r2SCAN meta-GGA gives GaTiF7 in P3121 an incompressibility of 32 GPa.
r²SCAN+U predicts that Ti11SiO24 in C2 has an incompressibility of 200 GPa.
r2SCAN meta-GGA gives KSr3Ir2Ta2O12 in Pn-3 a volume per atom of 12.6 Å^3/atom.
r²SCANh gives Ag15GaAl16Te8S24 in P1 a volume per atom of 23.4 Å^3/atom.